Relaxed structures from a DFT study of the aqueous equilibrium [CuI(H2O)3] + I⁻ ⇌ [CuI2(H2O)2]⁻ + H2O

They can include metastable forms and fragments. Learned potentials proposed many of the starting structures.

A dissolved species (1 Cu and 2 I atoms, charge -1, singlet), relaxed in B3LYP-D4 in a continuum of water:
3
pbc="F F F"
Cu 0.004 -0.001 0.002
I 0.543 -1.053 -2.175
I -0.546 1.055 2.173

A dissolved species (1 Cu, 2 H, 2 I and 1 O atoms, charge -1, singlet), relaxed in B3LYP-D4 in a continuum of water:
6
pbc="F F F"
Cu -0.945 -0.445 0.065
I -0.679 -2.701 -1.065
I -2.349 1.171 1.429
O 0.996 0.665 -0.362
H 1.742 0.048 -0.432
H 1.235 1.262 0.365

A dissolved species (1 Cu, 4 H, 2 I and 2 O atoms, charge -1, singlet), relaxed in B3LYP-D4 in a continuum of water:
9
pbc="F F F"
Cu 0.668 -0.147 0.49
I 1.831 -2.38 -0.103
I 0.872 1.839 2.141
O -1.615 -0.675 0.573
O 0.314 0.902 -1.574
H -1.674 -1.623 0.77
H 0.624 1.815 -1.463
H 0.94 0.509 -2.203
H -1.961 -0.24 1.369

A dissolved species (1 Cu, 4 H, 2 I and 2 O atoms, charge -1, singlet), relaxed in B3LYP-D4 in a continuum of water:
9
pbc="F F F"
Cu 0.709 -0.297 0.661
I 1.708 -2.555 -0.111
I 1.235 1.659 2.273
O -1.567 -0.712 0.881
O 0.284 0.844 -1.379
H -2.056 0.123 0.815
H 0.656 1.727 -1.228
H 0.886 0.435 -2.021
H -1.856 -1.224 0.109

A dissolved species with 12 outer waters (1 Cu, 24 H, 2 I and 12 O atoms, charge -1, singlet), relaxed in B3LYP-D4 in a continuum of water:
39
pbc="F F F"
Cu 3.397 0.737 -1.49
I 3.006 0.714 -3.937
I 3.934 0.816 0.932
O -0.029 4.461 1.21
H 0.136 3.489 1.185
H 0.068 4.701 2.143
O 0.399 1.734 1.043
H -0.033 1.242 1.791
H 1.345 1.504 1.087
O -1.181 -1.248 -4.69
H -1.137 -1.126 -5.65
H -1.04 -0.344 -4.307
O 0.386 -1.997 3.302
H 0.971 -1.969 4.074
H 0.991 -2.108 2.522
O -0.948 0.296 -0.887
H -0.528 -0.599 -0.916
H -0.391 0.826 -0.267
O -0.657 1.144 -3.464
H -0.763 0.885 -2.512
H 0.306 1.21 -3.589
O -1.892 1.563 5.193
H -1.569 1.128 4.366
H -1.754 2.509 5.042
O 0.178 -2.207 -0.993
H -0.502 -2.888 -0.876
H 0.515 -2.324 -1.923
O -2.9 -0.25 0.984
H -2.291 -0.032 0.235
H -3.611 0.406 0.931
O -0.992 0.329 2.902
H -1.734 0.088 2.296
H -0.504 -0.516 3.074
O 1.031 -2.398 -3.549
H 0.244 -2.033 -4.029
H 1.709 -1.705 -3.648
O 1.964 -2.289 1.093
H 1.357 -2.261 0.313
H 2.514 -1.489 1.009

A dissolved species with 12 outer waters (1 Cu, 26 H, 2 I and 13 O atoms, charge -1, singlet), relaxed in B3LYP-D4 in a continuum of water:
42
pbc="F F F"
Cu -2.242 -0.402 -0.704
I -1.802 -2.533 -2.079
I -4.242 0.572 0.592
O -0.566 0.906 -0.679
H 0.209 0.442 -0.285
H -0.684 1.713 -0.123
O 1.307 4.52 -0.341
H 1.873 4.978 0.299
H 0.663 4.009 0.206
O 2.7 3.022 -2.167
H 2.23 3.545 -1.47
H 3.39 2.535 -1.692
O -0.521 3.014 1.046
H -0.169 2.382 1.732
H -1.323 3.406 1.425
O 3.537 -2.555 -3.934
H 2.841 -2.102 -3.402
H 4.031 -3.083 -3.29
O 1.582 -0.626 0.19
H 2.449 -0.328 0.505
H 1.717 -0.888 -0.759
O -1.689 -2.747 2.872
H -2.532 -2.895 2.387
H -0.982 -2.831 2.188
O 1.584 -1.26 -2.456
H 1.353 -0.35 -2.787
H 0.731 -1.739 -2.468
O 0.775 1.26 -3.091
H 0.182 1.232 -2.306
H 1.489 1.884 -2.815
O 0.262 -2.977 0.919
H -0.283 -3.042 0.112
H 0.777 -2.15 0.781
O -1.908 -0.081 3.35
H -2.552 0.2 2.672
H -1.817 -1.06 3.204
O 0.442 1.068 2.646
H 0.823 0.485 1.968
H -0.401 0.616 2.918
O -4.126 -2.97 1.503
H -4.855 -3.126 2.124
H -4.253 -2.047 1.206

A dissolved species with 12 outer waters (1 Cu, 28 H, 2 I and 14 O atoms, charge -1, singlet), relaxed in B3LYP-D4 in a continuum of water:
45
pbc="F F F"
Cu 1.682 -0.633 0.189
I 3.315 -2.52 -0.698
I 2.309 1.278 1.961
O -0.112 -1.594 0.984
O 1.044 0.534 -1.622
H -0.241 -2.548 0.753
H 0.96 1.49 -1.375
H 1.81 0.528 -2.246
H -0.132 -1.517 1.971
O -1.147 -0.664 -2.567
H -0.339 -0.144 -2.306
H -1.414 -0.327 -3.435
O -1.343 4.132 -0.189
H -1.416 3.405 0.478
H -1.316 4.951 0.329
O -2.152 -0.183 -0.012
H -1.417 -0.744 0.357
H -2.029 -0.26 -0.983
O 4.799 0.774 -0.851
H 4.236 1.169 -0.16
H 4.637 -0.185 -0.742
O -0.544 -4.123 0.064
H -0.386 -3.842 -0.874
H -1.487 -4.345 0.107
O -0.133 -1.072 3.652
H -0.964 -0.533 3.696
H 0.583 -0.414 3.617
O -4.051 -0.974 1.795
H -4.911 -0.558 1.638
H -3.489 -0.705 1.028
O 3.277 0.815 -3.19
H 3.551 0.017 -3.667
H 3.884 0.863 -2.414
O -2.423 0.45 3.584
H -3.062 -0.074 3.049
H -2.064 1.096 2.935
O -1.318 1.953 1.462
H -0.363 1.795 1.586
H -1.61 1.24 0.838
O 1.137 3.175 -0.931
H 1.568 3.014 -0.072
H 0.27 3.589 -0.699
O 0.126 -3.139 -2.404
H -0.35 -2.283 -2.515
H 1.026 -2.885 -2.121

A dissolved species with 12 outer waters (1 Cu, 28 H, 2 I and 14 O atoms, charge -1, singlet), relaxed in B3LYP-D4 in a continuum of water:
45
pbc="F F F"
Cu -0.622 -0.094 2.029
I -0.451 -2.716 2.287
I -1.461 1.6 3.895
O 1.11 0.907 1.108
H 1.843 0.319 0.79
H 1.505 1.519 1.774
O -1.896 0.197 0.214
H -2.336 1.074 0.284
H -2.581 -0.508 0.143
O 1.053 -2.361 -0.974
H 0.523 -1.615 -1.357
H 0.631 -2.529 -0.107
O 1.337 4.82 1.072
H 2.159 5.123 0.657
H 0.92 4.216 0.408
O 0.075 2.93 -0.433
H 0.451 2.141 0.029
H 0.103 2.708 -1.394
O -0.231 -4.28 -2.505
H -0.431 -5.042 -1.94
H 0.312 -3.677 -1.939
O 0.047 2.064 -3.059
H 0.925 2.042 -3.47
H -0.143 1.126 -2.806
O 3.089 -2.058 2.754
H 2.145 -2.314 2.751
H 3.568 -2.9 2.813
O -0.537 -0.403 -2.043
H -1.002 -0.103 -1.219
H -1.177 -1.025 -2.456
O 3.049 -0.814 0.258
H 2.451 -1.401 -0.256
H 3.173 -1.287 1.113
O -2.279 -2.486 -2.687
H -2.863 -2.651 -3.443
H -1.613 -3.221 -2.688
O -3.297 -2.138 -0.113
H -2.977 -2.321 -1.028
H -2.67 -2.605 0.467
O 1.82 2.828 2.949
H 0.969 2.709 3.414
H 1.668 3.594 2.343
O -2.477 2.869 0.6
H -1.574 2.982 0.21
H -2.31 2.778 1.557
